DFT results

interstitial H near the interface of SiO2 on Si0.5Ge0.5(001) strained to Si, 0.6 Å into the amorphous SiO2 from interface 1, bonded to 1 Si at charge +1, bonded to 1 Si at charge -1 by DFT (r2SCAN) (remark: one site in one model; shallow levels aren't counted; includes a wider rearrangement of the stack; its rebonding leaves an atom further out short of a bond) -> stable charge with the Fermi level at the VBM of Si0.5Ge0.5 1 e, stable charge with the Fermi level at the CBM of Si0.5Ge0.5 0.00 e